DFT results

| compound | system | theory | remark | molecular ΔE_ads (negative for binding) [eV] |
|---|---|---|---|---|
| 4H-SiC(0001) surface with one OH group bonded to each topmost Si | tetrakis(ethylmethylamido)hafnium adsorbed, in-plane cell area 1.80 nm² | ωB97M-V//r²SCAN+rVV10 | not checked against measurements; on the hexagonally stacked one of this polytype's two terraces | -0.91 |
| W-terminated WC(0001), bare | HfCl4 adsorbed on a full inhibitor layer of aniline (bound by aniline → C6H6N* + ½ H2; 3.4 per nm²), in-plane cell area 0.88 nm² | optB88-vdW//r²SCAN+rVV10 | not checked against measurements; the layer has a lower form | -1.00 |
| clean TiN (100) facet | tricarbonyl(trimethylenemethane)ruthenium adsorbed on a full inhibitor layer of 1,2-ethanedithiol (bound by ethanedithiol → C2H5S2* + ½ H2; 3.4 per nm²), in-plane cell area 1.78 nm² | optB88-vdW//r²SCAN+rVV10 | not checked against measurements; its electronic state is in doubt; the reference layer relaxed to a lower form | -0.59 |
| amorphous Si3N4 with 4.3 NH2 and 4.3 NH per nm² | H2O adsorbed on a full inhibitor layer of butyltrihydroxysilane (bound by Si(nBu)(OH)3 + NH2* → SiC4H11O3* + NH3; 3.4 per nm²), 1.16 nm² cell | rev-vdW-DF2//r²SCAN+rVV10 | r2SCAN+rVV10 missed its lab check on layers' densities and losses; one patch of a glass that a learned potential made; the slab has a lower form | -0.49 |
| native oxide of molybdenum, modeled as amorphous MoO3 with 4.1 OH per nm² | H2 adsorbed on a full inhibitor layer of aniline (bound by aniline + OH* → C6H6N* + H2O; 2.7 per nm²), in-plane cell area 1.46 nm² | rev-vdW-DF2//r²SCAN+rVV10 | r2SCAN+rVV10 missed its lab check on layers' densities and losses; one patch of a glass that a learned potential made | -0.06 |
| Cu2O(100) with 5.6×10¹⁴ cm⁻² bridging OH (copper native oxide model) | bis(ethylcyclopentadienyl)ruthenium adsorbed on a full inhibitor layer of 3-hexyne (bound by hexyne + H* → C6H11*; 2.8 per nm²), in-plane cell area 1.43 nm² | rev-vdW-DF2//r²SCAN+rVV10 | not checked against measurements | -0.63 |
| clean Cu(111) | tricarbonyl(1,3-cyclohexadiene)ruthenium adsorbed on a full inhibitor layer of aniline (bound by aniline → C6H6N* + ½ H2; 5.4 per nm²), less one molecule per cell,, in-plane cell area 1.48 nm² | rev-vdW-DF2//r²SCAN+rVV10 | not checked against measurements | -0.45 |
| clean W(110) | tricarbonyl(cycloheptatriene)molybdenum adsorbed on a full inhibitor layer of butanal (bound by butanal → C4H7O* + ½ H2; 4.0 per nm²), in-plane cell area 1.48 nm² | optB88-vdW//r²SCAN+rVV10 | not checked against measurements | -0.71 |
| OH-terminated amorphous HfO2 (6.7 OH nm⁻²) | (cyclopentadienyl)tris(dimethylamido)hafnium adsorbed on a full inhibitor layer of benzotriazole (bound by benzotriazole + OH* → C6H4N3* + H2O; 4.2 per nm²), in-plane cell area 1.19 nm² | optB88-vdW//r²SCAN+rVV10 | not checked against measurements; one patch of a glass that a learned potential made | -1.19 |
| clean Ru(10-10) | bis(ethylcyclopentadienyl)ruthenium adsorbed on a full inhibitor layer of aniline (bound by aniline → C6H6N* + ½ H2; 3.3 per nm²), in-plane cell area 0.92 nm² | optB88-vdW//r²SCAN+rVV10 | not checked against measurements; crowded by its periodic images; its electronic state is in doubt; r2SCAN+rVV10's magnetism here may be an artefact | -1.27 |
| hydroxylated m-ZrO2(-111), bridging OH coverage 4.5 nm⁻² | HfCl4 adsorbed on a full inhibitor layer of acetic acid (bound by AcOH + OH* → C2H3O2* + H2O; 4.5 per nm²), less one molecule per cell,, in-plane cell area 1.33 nm² | HSE06-D3(BJ)//r²SCAN+rVV10 | not checked against measurements | -2.52 |
| Si(100)-2×1 fully covered by H–Si–Si–NH2 dimers with the same orientation along the row | HfCl4 adsorbed, in-plane cell area 1.18 nm² | HSE06-D3(BJ)//r²SCAN+rVV10 | not checked against measurements | -2.00 |
| pristine C54-TiSi2(001) | bis(ethylbenzene)molybdenum adsorbed, in-plane cell area 1.57 nm² | r²SCAN+rVV10 | not checked against measurements; a structure isn't fully relaxed; the adsorbed molecule has a nearly broken bond; the slab has a lower form | -2.78 |
| wurtzite CoO(0001) with 5.7 bridging OH per nm² (a model of native cobalt oxide) | bis(ethylbenzene)molybdenum adsorbed, in-plane cell area 1.40 nm² | optB88-vdW//r²SCAN+rVV10 | not checked against measurements; this method nearly closes the oxide's gap | -1.23 |
| OH-terminated amorphous SiO2 (4.1 OH nm⁻²) | hydridodimethylaluminium adsorbed, in-plane cell area 1.45 nm² | rev-vdW-DF2//r²SCAN+rVV10 | not checked against measurements; one patch of a glass that a learned potential made; the slab has a lower form | -1.20 |
| rutile SnO2(110) bearing 4.7 on-top (terminal) OH and 4.7 bridging OH per square nanometre | MoCl5 adsorbed, in-plane cell area 1.29 nm² | rev-vdW-DF2//r²SCAN+rVV10 | not checked against measurements; includes a surface proton's move; sensitive to the slab's thickness | -1.68 |